Simulation summary

scalar-relativistic LDA predicts that an isolated pair of neutral O and Mo atoms (lowest electronic state found, head-on collision, by centre-of-mass energy) (remark: not checked against measurements) has a r_min(E = 1 eV) of 1.253 Å, a r_min(E = 3 eV) of 1.222 Å, a r_min(E = 10 eV) of 1.141 Å, a r_min(E = 30 eV) of 1.009 Å, a r_min(E = 100 eV) of 0.821 Å and a r_min(E = 300 eV) of 0.640 Å.
scalar-relativistic ωB97M-V gives the silver–iridium neutral-atom pair in isolation (lowest-lying state found, central collision (b = 0), energy in the centre-of-mass frame) (remark: not checked against measurements) a r_min(E = 300 eV) of 0.975 Å, a r_min(E = 1000 eV) of 0.740 Å and a r_min(E = 3000 eV) of 0.545 Å.
scalar-relativistic r²SCAN predicts that the manganese–cobalt neutral-atom pair in isolation (lowest-lying state found, central collision (b = 0), energy in the centre-of-mass frame) (remark: not checked against measurements; r2SCAN's free Co atom has a configuration that isn't the lowest in CCSD(T)) has a r_min(E = 1 eV) of 1.638 Å, a r_min(E = 3 eV) of 1.504 Å, a r_min(E = 10 eV) of 1.318 Å, a r_min(E = 30 eV) of 1.118 Å, a r_min(E = 100 eV) of 0.903 Å and a r_min(E = 300 eV) of 0.703 Å.
scalar-relativistic MP2 gives the vanadium–copper neutral-atom pair in isolation (lowest-lying state found, central collision (b = 0), energy in the centre-of-mass frame) (remark: not checked against measurements; less sure, as one determinant describes the pair poorly) a r_min(E = 30 eV) of 1.175 Å.
scalar-relativistic r²SCAN gives the antimony–bismuth neutral-atom pair in isolation (lowest-lying state found, central collision (b = 0), energy in the centre-of-mass frame) (remark: not checked against measurements) a r_min(E = 300 eV) of 1.051 Å, a r_min(E = 1000 eV) of 0.787 Å and a r_min(E = 3000 eV) of 0.577 Å.
scalar-relativistic MP2 gives the titanium–silver neutral-atom pair in isolation (lowest-lying state found, central collision (b = 0), energy in the centre-of-mass frame) (remark: not checked against measurements) a r_min(E = 1 eV) of 1.966 Å, a r_min(E = 3 eV) of 1.818 Å, a r_min(E = 10 eV) of 1.563 Å, a r_min(E = 30 eV) of 1.319 Å, a r_min(E = 100 eV) of 1.048 Å and a r_min(E = 300 eV) of 0.816 Å.
scalar-relativistic r²SCAN gives the rhodium–barium neutral-atom pair in isolation (lowest-lying state found, central collision (b = 0), energy in the centre-of-mass frame) (remark: not checked against measurements) a r_min(E = 1000 eV) of 0.720 Å and a r_min(E = 3000 eV) of 0.521 Å.
scalar-relativistic PBE0 gives an isolated pair of neutral F and Ir atoms (lowest electronic state found, head-on collision, by centre-of-mass energy) (remark: not checked against measurements; lacks spin-orbit coupling, which matters here) a r_min(E = 1 eV) of 1.428 Å, a r_min(E = 3 eV) of 1.381 Å, a r_min(E = 10 eV) of 1.274 Å, a r_min(E = 30 eV) of 1.122 Å, a r_min(E = 100 eV) of 0.906 Å and a r_min(E = 300 eV) of 0.703 Å.
scalar-relativistic ωB97M-V gives the strontium–technetium neutral-atom pair in isolation (lowest-lying state found, central collision (b = 0), energy in the centre-of-mass frame) (remark: not checked against measurements) a r_min(E = 1000 eV) of 0.656 Å and a r_min(E = 3000 eV) of 0.4676 Å.
scalar-relativistic LDA gives the chromium–thallium neutral-atom pair in isolation (lowest-lying state found, central collision (b = 0), energy in the centre-of-mass frame) (remark: not checked against measurements; lacks spin-orbit coupling, which matters here) a r_min(E = 1 eV) of 2.049 Å, a r_min(E = 3 eV) of 1.915 Å, a r_min(E = 10 eV) of 1.686 Å, a r_min(E = 30 eV) of 1.433 Å and a r_min(E = 100 eV) of 1.138 Å.
scalar-relativistic LDA gives the calcium–hafnium neutral-atom pair in isolation (lowest-lying state found, central collision (b = 0), energy in the centre-of-mass frame) (remark: not checked against measurements) a r_min(E = 300 eV) of 0.834 Å, a r_min(E = 1000 eV) of 0.604 Å and a r_min(E = 3000 eV) of 0.4308 Å.
scalar-relativistic r²SCAN predicts that the neon–barium neutral-atom pair in isolation (lowest-lying state found, central collision (b = 0), energy in the centre-of-mass frame) (remark: not checked against measurements) has a r_min(E = 1 eV) of 2.208 Å, a r_min(E = 3 eV) of 1.924 Å, a r_min(E = 10 eV) of 1.602 Å, a r_min(E = 30 eV) of 1.288 Å, a r_min(E = 100 eV) of 0.982 Å and a r_min(E = 300 eV) of 0.751 Å.